formula; system; method; remark; result
vapor-phase AlH(SH) splitting into neutral AlH and SH fragments; -; PBE0-D3(BJ)//ωB97X-D3(BJ); not checked against measurements; D_0 2.77 eV
α-cristobalite SiO2 (101) with silanol number α_OH = 4.9 nm⁻² (single silanols); "surface O atom (bonded to H and Si, and to Hf of the adsorbate; level with the adsorbate-free surface's top heavy atom) beside the adsorbed product of the step O-Hf(NEt2)3* → O-HfH(NEt2)2* + EtN=CHMe (earlier: Hf(NEt2)4 binds at O-H and loses NEt2 as HNEt2), adsorbate coverage of 0.61 per nm²"; r2SCAN ΔSCF on r2SCAN+rVV10 geometries; "its lab check passed, but had no case like this; the product may have lower forms"; "O 1s BE (vs. E_vac of the adsorbate-free surface, one-point calibration to experiment) 538.85 eV; O 1s core-level shift with respect to the substrate line 0.88 eV; initial-state component of the O 1s binding energy shift with respect to the substrate line 0.82 eV; relaxation contribution to the O 1s chemical shift with respect to the substrate peak 0.06 eV"